formula; symmetry; case; experimental value; theory; remark; result
W2CoAl5; P4/mmm; +1.5% strain along the [100] axis, no transverse cell relaxation; -; GGA-PBEsol; -; "density of states N(E) averaged over approximately EF ± 0.2 eV 0.438 states/eV per atom; spin polarisation near the Fermi level -54.35 %; largest local spin magnetic moment μ_spin 1.278 Bohr magnetons; total energy per atom referenced to zero strain 2.411 meV atom⁻¹; uniaxial stress σ (positive in tension) 3.645 GPa"
Rb2TaNbO6; Fm-3m; same cell size and shape as K2TaNbO6; -; GGA-PBE; without LO-TO splitting; highest Γ-point phonon frequency 861 1/cm
TiO2; Pnma; -; "TiO2 (anatase, I41/amd): refractive index = 2.6 (at 589 nm, natural mineral); TiO2 (rutile, P42/mnm): electronic permittivity = 7.33 (low temperature)"; GGA-PBEsol; -; "direction-averaged optical dielectric constant 4.350; zero-frequency electronic refractive index (directional average) 2.086"
SnSi5Ge6; Cm; -; -; GFN1-xTB (tight binding); doubtful: the gap is so narrow that the bands may be inverted; CBM effective mass 0.31 mₑ